We ran TASK on r²SCAN+rVV10 geometries on HfS2 (P-3m1) with Nb on 11.1% of the Hf sites (1.7×10²¹ cm⁻³) (bulk layered crystal, periodic array of neutral dopants, at the undoped r2SCAN+rVV10 lattice, no spin-orbit coupling) (remark: not checked against measurements; its carriers are neither clearly free nor bound) and found that its calculated centroid of the lowest majority-spin Nb-d-derived gap state relative to E_VBM is 1.23 eV, its calculated bottom of the lowest majority-spin Nb d level in the gap (above the valence band edge) is 1.04 eV, its calculated lowest majority-spin Nb d defect level in the band gap, top relative to the VBM is 1.46 eV, its filling of the lowest spin-majority Nb d state in the bandgap is 49 % and its share on Nb of the lowest majority-spin Nb d level in the gap is 63 %.